First-principles data

Task: estimate the HSE result for cubic calcium hexafluorotitanate (CaTiF6) (No. 225).
Answer: computed band gap 7.1 eV

Task: estimate the r²SCAN result for tetragonal LaAu8Ga4 (No. 139).
Answer: ε″ (interband, 3 eV) 8.2 and ε″ (interband, 5 eV) 6.2

Task: estimate the r2SCAN+U+rVV10 result for monoclinic BaMnCl5 (No. 9).
Answer: AFM–PM transition temperature TN 37 K, mean-field ordering temperature 94 K, Weiss constant θ -79 K, magnon bandwidth 13 meV, maximum spin-wave velocity 9.5 km s⁻¹ and minimum magnon velocity v_min 1.9 km s⁻¹

Task: estimate the r²SCAN result for C11H10O4 (P-1).
Answer: r2SCAN Eg w/o SOC 2.32 eV

Task: estimate the HSE result for Na2LaPuSe4 (P2/m).
Answer: computed band gap 2.5 eV

Task: estimate the r²SCAN result for Li6Mg3Zn (P21/m).
Answer: wavelength of the dip in R(λ) 650 nm and reflectance at the local minimum of the reflection spectrum 69 %

Task: estimate the r²SCAN result for hexagonal YMg2Cu3 (No. 194).
Answer: spectral reflectance R(λ) at 450 nm 48 %, spectral reflectance R(λ) at 550 nm 59 %, spectral reflectance R(λ) at 633 nm 72 % and spectral reflectance R(λ) at 650 nm 73 %

Q: What does r²SCAN give for tetragonal TaPd2Cu (No. 139)?
A: The avg. Bader charge (Ta) is 1.47 e, the avg. Bader charge (Pd) is -0.66 e and the avg. Bader charge (Cu) is -0.15 e.

Q: What does HSE give for rhombohedral RbLiGa2Br8 (No. 148)?
A: The computed band gap is 4.8 eV.

Q: What does r2SCAN shifted to the HSE06 gap give for tetragonal LiGdCl4 (No. 88)?
A: The optical absorption edge at 1 μm⁻¹ (direct transitions only) is 5.85 eV, the computed absorption onset relative to the band gap is 0.06 eV, the optical absorption edge at 10 μm⁻¹ (direct transitions only) is 5.97 eV, the direct contribution to the absorption coefficient at 589 nm is 0.00 per μm and the limiting efficiency of a 0.5-micrometre-thick solar cell based on the direct absorption spectrum is 0.0 %.

Task: estimate the HSE result for Li2NdPmSe4 (P2/m) (remark: 4f levels left out).
Answer: computed band gap 2.1 eV

Task: estimate the r²SCAN result for cubic ZrRuTe (No. 216).
Answer: C11 247 GPa, C12 103 GPa and C44 63.5 GPa

Task: estimate the r²SCAN result for CaLa2Cu2Zn2Si4 (Immm).
Answer: ε″ (interband, 3 eV) 16 and ε″ (interband, 5 eV) 7.9

Q: What does HSE give for PuBr2Cl6 (C2/c)?
A: The computed smallest direct gap is 1.57 eV.

Task: estimate the r2SCAN shifted to the HSE06 gap result for triclinic SrSi7P10 (No. 1).
Answer: long-wavelength refractive index 3.17, ε_inf 10.1, refractive index at 589 nm 3.62, Δn(λ → ∞) 0.117, Δn(589 nm) 0.174 and optical absorption edge at 1 μm⁻¹ (direct transitions only) 1.70 eV

Q: What does r²SCAN give for Ta2NbCr (P4/mmm)?
A: The unscreened Drude plasma energy is 6.43 eV, the minimum unscreened plasma energy over polarizations is 4.76 eV, the first (lowest) plasmon energy is 21.70 eV, the −ε′/ε″ (633 nm) is 0.10, the solar absorptance at zero transmittance is 35 % and the light transmittance τv of a 10 nm layer is 22 %.

Q: What does r²SCAN give for hexagonal GdCuO2 (No. 194)?
A: The largest on-site spin moment (sphere-integrated) is 6.86 Bohr magnetons and the relative energy of the lowest-lying non-altermagnetic spin structure (lowest altermagnet taken as zero) is -4.2 meV per magnetic atom.

Task: estimate the r²SCAN result for monoclinic KTlGeO4 (No. 11).
Answer: Ge–O nearest-neighbor distance 1.74 Å, Tl–O nearest-neighbor distance 2.24 Å and K–O nearest-neighbor distance 2.58 Å

Q: What does r2SCAN shifted to the HSE06 gap+SOC give for rhombohedral Pb4MgSe5 (No. 166)?
A: The n(E ⊥ c) at 589 nm is 4.82 and the c-axis refractive index at 589 nm is 5.31.

Task: estimate the r2SCAN+rVV10 result for monoclinic Na3Np2SbTe6 (No. 12).
Answer: distance to the convex hull 7 meV atom⁻¹, energy of cohesion 3.65 eV per atom, density 6.13 g/cm3 and spin-orbit-corrected formation energy per atom -1.020 eV per atom

Q: What does r²SCAN give for hexagonal U2Fe12P7 (No. 174)?
A: The Fe–P nearest-neighbor distance is 2.15 Å and the U–P nearest-neighbor distance is 2.87 Å.

Task: estimate the r2SCAN+rVV10 shifted to the HSE06 gap result for monoclinic C10H10O12Zn2 (No. 14).
Answer: long-wavelength refractive index 1.70, ε_inf 2.87, refractive index at 589 nm 1.73, Δn(λ → ∞) 0.220, Δn(589 nm) 0.248 and reciprocal dispersive power 26

Q: What does r²SCAN give for orthorhombic Ag5SbSe4 (No. 71)?
A: The G-modulus is 13.9 GPa, the elastic modulus is 38.6 GPa, the Poisson ratio is 0.39, the density is 6.85 g/cm3, the bulk modulus is 58.3 GPa and the universal anisotropy index A^U is 1.3.

Task: estimate the r2SCAN+U result for orthorhombic TiVO4 (No. 31).
Answer: electron effective mass 1.80 m_0

Q: What does r²SCAN give for Mg2NiCu5 (P4/mmm)?
A: The spectral reflectance R(λ) at 450 nm is 55 %, the spectral reflectance R(λ) at 550 nm is 71 %, the spectral reflectance R(λ) at 633 nm is 75 % and the spectral reflectance R(λ) at 650 nm is 76 %.

Q: What does r2SCAN+rVV10 shifted to the HSE06 gap give for monoclinic C4H14O8P2Zn (No. 15)?
A: The optical absorption edge at 1 μm⁻¹ (direct transitions only) is 7.29 eV, the computed absorption onset relative to the band gap is 0.11 eV, the optical absorption edge at 10 μm⁻¹ (direct transitions only) is 7.96 eV, the direct contribution to the absorption coefficient at 589 nm is 0.00 per μm and the limiting efficiency of a 0.5-micrometre-thick solar cell based on the direct absorption spectrum is 0.0 %.

Q: What does r²SCAN give for LaAg2InF8 (P2/m)?
A: The ΔHf is -2.8 eV per atom.

Q: What does r2SCAN+rVV10 give for trigonal InTi3S6 (No. 164)?
A: The Ti–S nearest-neighbor distance is 2.40 Å and the In–S nearest-neighbor distance is 3.30 Å.

Q: What does r²SCAN give for trigonal La9Al3O2 (No. 164)?
A: The occupation n_5d per La atom is 2.1, the centroid of the occupied La 5d PDOS (EF = 0) is -1.46 eV, the occupation n_4f per La atom is 0.1, the centroid of the occupied La 4f PDOS (EF = 0) is -1.55 eV, the occupation n_3p per Al atom is 2.1 and the centroid of the occupied Al 3p PDOS (EF = 0) is -1.32 eV.

Q: What does r²SCAN give for CsBa2Zn2F9 (R3m)?
A: The distance to the convex hull is 15 meV atom⁻¹, the energy of cohesion is 4.46 eV per atom and the density is 5.55 g/cm3.

Task: estimate the r²SCAN result for NaBa2PuO6 (Fm-3m).
Answer: electron effective mass for density of states calculations 24 m_0, effective density of states at the conduction band edge at room temperature 2.9e+21 cm⁻³, E(next same-spin CB) − E(lowest CB) 0.00 eV, hole effective mass 11 m_0, density of states effective mass of holes 18 m_0 and VB effective density of states at room temperature 1.9e+21 cm⁻³

Q: What does r2SCAN+U give for monoclinic Na2CoO3 (No. 12)?
A: The electron effective mass is 2.50 m_0.